First-principles data

compound & case & functional & remark & XPS binding-energy shift of Si 2p from the same atom's defect-free value [eV] \\
\hline
SiO2 on Si(001) (model 2) & Si atom (bonded to 1 O at 1.64 Å, 1 H at 1.65 Å and 2 Si at 2.33 to 2.35 Å; bonded to the added H; 2.8 Å into the Si from the interface) at an O vacancy with added H (charge +1; 1.3 Å into the Si from the interface) in a stack & r2SCAN ΔSCF on HSE06 geometries & atoms' shifts narrowly missed their lab check; one small model of the interface; the frozen core made Si's shifts 12% too large in test molecules & 0.98 \\